## electron-impact ion-pair formation of Be⁺ and I⁻ from gas-phase BeI
CCSD(T)//ωB97X-D3(BJ) results
remark: not checked against measurements
thermochemical threshold energy at 0 K: 8.53 eV